Computed values

Fe2PdPtTe8 (space group #12)
functional: r2SCAN
remark: doubtful: it includes the strain energy of another functional's geometry
energy of mixing from FePdTe4 and FePtTe4 in the P2/m structure: 0.478 meV/atom